Computed values

Within hybrid DFT (HSE06), As1 Ga3 In1 P3 [No. 38] (remark: without LO-TO splitting) is found to have a highest phonon wavenumber at q = 0 (without LO–TO splitting) of 365 cm^-1. Heusler NbCo₂Al ((001)-plane biaxial strain: +1.6%) was studied in DFT (r2SCAN) (remark: without LO-TO splitting), where its highest phonon wavenumber at q = 0 (without LO–TO splitting) equals 329 cm^-1. Within PET-MAD-S 1.6 (machine-learned potential), In2Al3As2Sb3 [Imm2] (remark: without LO-TO splitting) is found to have a highest phonon wavenumber at q = 0 (without LO–TO splitting) of 343 cm^-1. Ga2Al2PAs3 [R3m] was studied in DFT (r2SCAN) (remark: without LO-TO splitting), where its highest phonon wavenumber at q = 0 (without LO–TO splitting) equals 386 cm^-1. Within DFT-PBEsol, BaPt4Cd [F-43m] (remark: without LO-TO splitting) is found to have a highest phonon wavenumber at q = 0 (without LO–TO splitting) of 206 cm^-1. B5N2P2As [I-4m2] (at 7.5 GPa) was studied in DFT (r2SCAN) (remark: without LO-TO splitting), where its highest phonon wavenumber at q = 0 (without LO–TO splitting) equals 969 cm^-1. CoAsO4 [C2/m] (at 2 GPa) was studied in MACE-MPA-0+D3(BJ) (machine-learned potential) (remark: without LO-TO splitting), where its highest phonon wavenumber at q = 0 (without LO–TO splitting) equals 615 cm^-1. RuB2 [Pmmn] (+1% biaxial strain in the (100) plane, other dimensions held) was studied in DFT-PBEsol (remark: without LO-TO splitting), where its highest phonon wavenumber at q = 0 (without LO–TO splitting) equals 818 cm^-1.